Computed values

We ran DFT-LDA on intermetallic Nb3Al5 (P4/mmm, #123) and found that its DOS within ~0.4 eV of E_F is 0.459 states/eV per atom.